{"formula": "Al4P2AsSb", "sg": "Pmm2", "xc": "GFN1-xTB (tight binding)", "volume [Å³ per atom]": 22}
{"formula": "Co-Ni-Fe compound CoNi₂Fe₂", "sg": "I4/mmm", "xc": "DFT-PBE", "density [g/cm³]": 8.397, "mean distance to the nearest neighbour [Å]": 2.433, "lattice constant a [Å]": 2.912, "lattice constant c [Å]": 13.43, "mean distance from the Fe site to its 8 nearest neighbours [Å]": 2.453}